DFT results

hexagonal V3Ga in #194 was studied in DFT (r2SCAN), where its theoretical density equals 6.784 g cm⁻³, its average nearest-neighbor distance ⟨d_NN⟩ equals 2.616 Å, its lattice constant a equals 5.390 Å, its c-axis lattice parameter equals 4.330 Å and its ⟨d⟩ from the Ga site to its 12 NNs equals 2.699 Å. Experimentally, V3Ga (Pm-3n) has a density of 6.64 g/cm³ (x-ray lattice parameters). GaAl3BP5 in R3m was studied in DFT (r2SCAN), where its theoretical density equals 2.802 g cm⁻³, its average nearest-neighbor distance ⟨d_NN⟩ equals 2.246 Å, its lattice constant a equals 3.746 Å, its c-axis lattice parameter equals 46.28 Å and its mean radius of the first coordination shell around the phosphorus site equals 2.298 Å. cubic SrMoSe3 in #221 was studied in DFT (r2SCAN), where its theoretical density equals 5.572 g cm⁻³, its average nearest-neighbor distance ⟨d_NN⟩ equals 2.709 Å, its lattice constant a equals 5.004 Å and its ⟨d⟩ from the Se site to its 2 NNs equals 2.502 Å. monoclinic PtFeP2 in #11 was studied in DFT-PBEsol, where its theoretical density equals 10.06 g cm⁻³, its average nearest-neighbor distance ⟨d_NN⟩ equals 2.252 Å, its lattice constant a equals 5.284 Å, its cell parameter along the b axis equals 3.448 Å, its c-axis lattice parameter equals 5.671 Å and its β (conventional cell) equals 91.30 °. Within DFT (r2SCAN), orthorhombic TaP in #63 is found to have a theoretical density of 11.34 g cm⁻³, an average nearest-neighbor distance ⟨d_NN⟩ of 2.502 Å, a lattice constant a of 3.196 Å, a cell parameter along the b axis of 8.925 Å, a c-axis lattice parameter of 4.351 Å and a ⟨d⟩ from the P site to its 2 NNs of 2.502 Å. In experiments on TaP (NbAs type, I41md), the density is 10.9 g/cm³. orthorhombic Ni2SbAsO8 in #44 was studied in DFT (r2SCAN), where its theoretical density equals 6.213 g cm⁻³, its average nearest-neighbor distance ⟨d_NN⟩ equals 1.864 Å, its lattice constant a equals 6.317 Å, its cell parameter along the b axis equals 6.384 Å, its c-axis lattice parameter equals 5.860 Å and its ⟨d⟩ from the As site to its 6 NNs equals 1.851 Å. Within DFT (r2SCAN), rhombohedral V4C3O in #166 is found to have a theoretical density of 5.881 g cm⁻³, an average nearest-neighbor distance ⟨d_NN⟩ of 2.043 Å, a lattice constant a of 2.921 Å, a c-axis lattice parameter of 29.32 Å and a ⟨d⟩ from the V site to its 6 NNs of 2.086 Å. orthorhombic Y2TiFe3Ge4 in #21 was studied in DFT-PBEsol, where its theoretical density equals 6.900 g cm⁻³, its average nearest-neighbor distance ⟨d_NN⟩ equals 2.527 Å, its lattice constant a equals 5.511 Å, its cell parameter along the b axis equals 10.85 Å, its c-axis lattice parameter equals 5.503 Å and its ⟨d⟩ from the Ti site to its 4 NNs equals 2.484 Å.